Simulation summary

crystal, case, theory, remark, Marcus capture barrier (electron capture at charge +3) [eV], classical capture barrier from the configuration-coordinate curves (hole capture at charge +2) [eV], Marcus capture barrier (hole capture at charge +2) [eV]
4H-silicon carbide, "V_C-N_C, on the hexagonal site of C and the quasi-cubic site of C, net spin 0 μB at charge +3 and 1 μB at charge +2, in a metastable form at charge +2", DD-r2SCAN, "the pair isn't bound at some charges; such barriers missed their lab check, and real ones can be far lower", 1.16, 0.18, 0.18